Computed values

Ho$_2$O$_2$Se(0001) deposited on CaHCl(001), lattice match 2 was studied in r2SCAN+rVV10 with HSE06 band edges (remark: 4f levels left out), where its valence-band offset (Ho$_2$O$_2$Se minus CaHCl) equals 2.47 eV and its conduction-band offset (Ho$_2$O$_2$Se minus CaHCl) equals 0.511 eV.

HgCdO$_2$(100) deposited on PbBrF(001) was studied in r2SCAN+rVV10 with HSE06 band edges, where its valence-band offset (HgCdO$_2$ minus PbBrF) equals 0.360 eV and its conduction-band offset (HgCdO$_2$ minus PbBrF) equals -1.05 eV.